First-principles data

Task: estimate the r2SCAN meta-GGA result for a Ga atom (neighbours O at 1.80, 1.82, 1.84 and 1.93 Å; nearest metal In at 2.98 Å; 2.61 Å from the defect) at interstitial H (charge 0; as H on metal; nearest metals Zn at 1.8 Å, Ga at 2.1 Å, Ga at 2.4 Å, Ga at 2.6 Å and Ga at 3.3 Å) in amorphous InGaZnO4 generated with a cooling rate of 3 K/ps (remark: a learned potential made the glass; the structure isn't a minimum in HSE06; this method's Ga and In couplings were 30 to 70% too small in two measured radicals; the isotropic part lacks core polarization; this form is never the stable one in HSE06).
Answer: Fermi contact term of the ⁶⁹Ga nucleus -22.6 MHz, ⁶⁹Ga hyperfine tensor principal component with the smallest absolute value -21.9 MHz, intermediate-magnitude ⁶⁹Ga A-tensor principal component -22.6 MHz and ⁶⁹Ga hyperfine principal value (largest in magnitude) -23.3 MHz

Task: estimate the LAK on r²SCAN geometries result for a Ga atom (neighbours O at 1.84, 1.85 and 1.88 Å; nearest metal Ga at 2.88 Å; 1.62 Å from the defect) with the most spin in its sphere at an O vacancy (charge +1; the missing O was bonded to 2 Ga and 1 Zn; nearest metals Ga at 1.6 Å, Zn at 2.0 Å, Ga at 2.5 Å, Zn at 2.9 Å and Ga at 3.1 Å) in non-crystalline Ga-Zn oxide of metal composition Ga:Zn = 2:1 (remark: not checked against measurements; a learned potential made the glass; the isotropic part lacks core polarization; this form is never the stable one in HSE06).
Answer: Fermi contact term of the ⁶⁹Ga nucleus 2584 MHz, ⁶⁹Ga hyperfine tensor principal component with the smallest absolute value 2500 MHz, intermediate-magnitude ⁶⁹Ga A-tensor principal component 2502 MHz and ⁶⁹Ga hyperfine principal value (largest in magnitude) 2750 MHz

Task: estimate the LAK on r²SCAN geometries result for a Ga atom (neighbours O at 1.83, 1.85, 1.86 and 1.92 Å; nearest metal Zn at 2.93 Å; 6.03 Å from the defect) at an O vacancy holding one H (charge 0; as H on metal; the missing O was bonded to 3 Ga; nearest metals Ga at 1.8 Å, Ga at 1.9 Å, Ga at 2.3 Å, Zn at 3.1 Å and Zn at 3.2 Å) in non-crystalline Ga-Zn oxide of metal composition Ga:Zn = 1:1 (remark: not checked against measurements; a learned potential made the glass; the isotropic part lacks core polarization; this form is never the stable one in HSE06).
Answer: Fermi contact term of the ⁶⁹Ga nucleus -20.2 MHz, ⁶⁹Ga hyperfine tensor principal component with the smallest absolute value -19.5 MHz, intermediate-magnitude ⁶⁹Ga A-tensor principal component -20.2 MHz and ⁶⁹Ga hyperfine principal value (largest in magnitude) -20.9 MHz

Q: What does LAK on r²SCAN geometries give for a Ga atom (neighbours O at 1.87 and 1.87 Å; H at 1.68 Å; nearest metal Ga at 2.93 Å; 1.6 Å from the defect) with the most spin in its sphere at an O vacancy holding one H (charge 0; as H on metal; the missing O was bonded to 3 Ga; nearest metals Ga at 1.6 Å, Ga at 1.8 Å, Ga at 2.3 Å, Ga at 3.4 Å and Ga at 3.5 Å) in non-crystalline Ga-Zn oxide of metal composition Ga:Zn = 5:1 (remark: not checked against measurements; a learned potential made the glass; the isotropic part lacks core polarization; this form is never the stable one in HSE06)?
A: The Fermi contact term of the ⁶⁹Ga nucleus is 4171 MHz, the ⁶⁹Ga hyperfine tensor principal component with the smallest absolute value is 4080 MHz, the intermediate-magnitude ⁶⁹Ga A-tensor principal component is 4085 MHz and the ⁶⁹Ga hyperfine principal value (largest in magnitude) is 4347 MHz.